Computed values

Q: What does HSE06 give for triclinic Na$_2$Zn(SeO$_4$)$_2$·2H$_2$O (P$\bar{1}$, #2)?
A: The calculated direct gap E$_g$^dir is 5.68 eV.

Task: estimate the r2SCANh result for rhombohedral Li1 S2 Sc1 (R$\bar{3}$m, #166).
Answer: calculated direct gap E$_g$^dir 3.52 eV, calculated density 2.70 g/cc and formation energy with respect to competing phases -85 meV atom⁻¹